Computed values

PET-OMat-S (machine-learned potential) run on Cu2CdGeSe2Te2 (Fmm2), under uniaxial strain of -2.4% in the [100] direction finished: strain energy Es = 2.680 meV atom⁻¹, uniaxial stress σ (positive in tension) = -1.331 GPa